We ran r2SCAN+rVV10 on a shorted capacitor of wurtzite Al0.67Sc0.33N (0001) between Mo(110) electrodes (8 cation planes thick, ordered alloy with zigzag chains of the rarer cation, bcc Mo strained to fit the film, single domain, with Y in place of all the outermost cations at its top interface, polarized toward the top interface, planes counted from the interface that the polarization points away from) (remark: not checked against measurements; an interface reacted) and found that its cation ⟨q_Bader⟩ in cation layer 1 is 2.18 e, its cation ⟨q_Bader⟩ in cation layer 2 is 2.23 e, its cation ⟨q_Bader⟩ in cation layer 3 is 2.23 e, its cation ⟨q_Bader⟩ in cation layer 4 is 2.22 e, its cation ⟨q_Bader⟩ in cation layer 5 is 2.22 e and its cation ⟨q_Bader⟩ in cation layer 6 is 2.22 e.